Computed values

HSE run on tetragonal BiYCa₈S₄F₁₄ in P4mm finished: calculated energy gap = 1.08 eV